Simulation summary

When YPdPt (Cmcm) is calculated with r²SCAN, the worst-axis ρ$_{0λ}$ is 20.3 ×10⁻¹⁶ Ω m². When RaSr$_2$P$_2$ (P-3m1, no. 164) is calculated with r²SCAN+rVV10, the volume is 35.2 Å³ per atom. When lanthanum indium oxide (R-3c, no. 167) is calculated with r²SCAN, the electron density-of-states effective mass is 0.52 m_0, the effective DOS N$_c$ (T = 300 K) is 9.4e+18 cm⁻³, the energy separation to the next conduction band is 0.73 eV, the hole effective mass m$_h$* is 1.5 m_0, the density of states effective mass of holes is 6.3 m_0 and the 300 K effective density of valence-band states N$_V$ is 4e+20 cm⁻³. When Ti$_3$Co$_2$Rh (P4/mmm, no. 123) is calculated with r²SCAN, the unscreened Drude plasma frequency ħω_p is 3.82 eV, the lowest unscreened intraband plasma energy over electric-field directions is 2.52 eV, the lowest plasmon energy is 14.69 eV, the α$_s$ (opaque sample) is 47 %, the daylight transmission at 10 nm thickness is 22 % and the width of the hyperbolic region is 0.00 eV. When LaCuTeSe (P2$_1$/c, no. 14) is calculated with r²SCAN+rVV10, the main component V$_{zz}$ of the EFG tensor at La is -8.48 ×10²¹ V/m², the lanthanum electric field gradient (EFG) asymmetry parameter is 0.39, the size of the La NMR quadrupolar coupling C$_Q$ is 42.2 MHz, the highest La NQR frequency is 8.91 MHz, the main component V$_{zz}$ of the EFG tensor at Cu is 1.06 ×10²¹ V/m² and the copper electric field gradient (EFG) asymmetry parameter is 0.78. When MnGa$_4$ (Im-3m, no. 229) is calculated with r²SCAN, the unscreened Drude plasma frequency ħω_p is 4.11 eV, the lowest plasmon energy is 14.73 eV, the α$_s$ (opaque sample) is 49 %, the daylight transmission at 10 nm thickness is 16 % and the avg. Im ε$_{inter}$ for λ from 800 to 2500 nm is 9.6. When VCr$_2$Ga (P4$_2$/mmc, no. 131) is calculated with r²SCAN, the number of electrons in occupied 4p states per Ga atom is 2.7 and the mean energy of the filled gallium 4p states measured from the Fermi level is -3.16 eV. We ran r²SCAN on SrMg$_{11}$Cu (C2/m, no. 12) and found that its ε′(633 nm) is -24 and its imaginary relative permittivity (2nk) at 633 nm is 15.